Simulation summary

| crystal | space group | case | theory | V/N [Å³/atom] |
|---|---|---|---|---|
| PdNb2S4Se2 | C2/m | - | rVV10 | 20.9 |
| VIr2Rh | P4/mmm | +1% biaxial strain in the (110) plane | DFT-HSE06 | 13.7 |
| InGaSe2I2 | Cm, no. 8 | biaxially strained by -1.5% in the (010) plane | PET-OMat-S+D3(BJ) (machine-learned potential) | 31.7 |
| Ga5P2As3 | Imm2, no. 44 | - | DFT-r2SCAN | 21.7 |
| MgSb2 | I4_122, no. 98 | - | HSE12s | 31.0 |
| GaAl4PAs4 | Imm2, no. 44 | - | DFT-HSE06 | 22.4 |
| HgCd3Se2Te2 | Cmm2 | - | PET-OMAD-S (machine-learned potential) | 31.2 |
| ZnIn2S2Se2 | P1, no. 1 | external pressure of 2 GPa | DFT-PBEsol | 23.7 |
| W2Nb | Cmmm, no. 65 | - | r2SCAN+D3(BJ) | 16.3 |
| CdSn2I4Br2 | C2/m, no. 12 | - | rVV10 | 37.6 |
| TiCoGe | P-62m, no. 189 | uniaxially strained by -1.2% along [11-20] | r2SCAN+rVV10 | 13.3 |
| CaSn2S3 | I4/mmm, no. 139 | uniaxially strained by +1.5% along [100] | DFT (LDA) | 22.8 |
| TaVNbRu | Imma, no. 74 | - | DFT-HSE06 | 15.4 |
| La3Zn2Al | P4/mmm, no. 123 | - | DFT-PBEsol | 25.5 |
| InGaAl2P2Sb2 | P2, no. 3 | biaxially strained by +1.2% in the (001) plane | DFT-HSE06 | 26.1 |
| La2Rh4NiPdB2 | I4/mmm, no. 139 | uniaxially strained by -1.5% along [001] | DFT-HSE06 | 15.0 |